Simulation summary

Within DFT (r2SCAN), HfZr5Rh4Cu2 in I4mm (+4.5% biaxial strain in the (110) plane) (remark: without LO-TO splitting) is found to have a highest phonon wavenumber at q = 0 (without LO–TO splitting) of 232 cm^-1.

ordered Ti$_{0.5}$Zr$_{0.5}$SnAs in P4mm (keeping the TiZrSn$_2$Sb$_2$ lattice) was studied in vdW-DF3-opt1, where its near-Fermi-level density of states (DOS, window half-width ≈ 0.2 eV) equals 0.563 states/eV per atom.

Within DFT (r2SCAN), rutile RuO$_2$ is found to have a near-Fermi-level density of states (DOS, window half-width ≈ 0.2 eV) of 0.506 states/eV per atom.

Within DFT (r2SCAN), intermetallic MgScAuCu in F-43m is found to have a crystallographic density D$_x$ of 7.952 g/cm^3, a mean nearest-neighbour distance of 2.817 Å, a unit cell dimension a of 6.507 Å and an avg. NN distance at the Au site (8 neighbors) of 2.817 Å.